compound  case  theory  remark  result
Nb single atom on defective free-standing 1H-WSe₂ monolayer with a seven-atom vacancy (1 W + its 6 Se neighbours)  at the highest point of the minimum-energy path through the sheet  r²SCAN+rVV10  the top is a crossing of two electronic states  distance of the atom from the monolayer mid-plane 0.00 Å; Nb Bader charge 1.03 e; Hirshfeld spin moment of Nb 0.01 μ_B; net magnetic moment (spin) 1 μ_B; minimum Nb–Se distance 2.46 Å; minimum Nb–W distance 2.76 Å
decomposition of surface-bound BH₃ to surface-bound BH₂ and H on Mo(110) with 4.5 coadsorbed N(CH₃)₂ per nm²  A = 1.12 nm²  harmonic transition-state theory on rev-vdW-DF2  this method missed its lab check on clean surfaces' barriers; the layer rearranges into a higher form than its reference, and a lower one may exist  log₁₀ of the forward rate constant kf (s⁻¹) at 200 °C 12.0; log₁₀ of the forward rate constant kf (s⁻¹) at 300 °C 12.3; log₁₀ of the forward rate constant kf (s⁻¹) at 400 °C 12.4; log10 of the backward rate constant in site⁻¹ s⁻¹ at 300 °C and unit coverages 9.7
individual V atom on the (0001) surface of Ti  -  transition-state theory on PBEsol  the same calculation in r2SCAN+rVV10 missed its lab check on barriers; the program warned about an electronic state; only a scale, as the barrier is under 3 kT  adatom hop rate per path along the easy diffusion direction at 25 °C 1.9e+11 s⁻¹; adatom hop rate per path along the easy diffusion direction at 100 °C 3.1e+11 s⁻¹; adatom hop rate per path along the easy diffusion direction at 250 °C 5.3e+11 s⁻¹; adatom hop rate per path along the easy diffusion direction at 400 °C 7.2e+11 s⁻¹
isolated slab of 6 cation layers cleaved from bulk rutile GeO₂ (P42/mnm) along the (110) plane  2-by-1 cell, both faces clean  PBEsol on r²SCAN+rVV10 geometries  not checked against measurements  γ_surf (mean of both faces) 1.0 J m⁻²; energy difference ΔE relative to the bulk tetragonal rutile (P42/mnm) phase 191.8 meV per cation; unsigned vacuum potential jump ΔV_vac between opposite faces 0.00 eV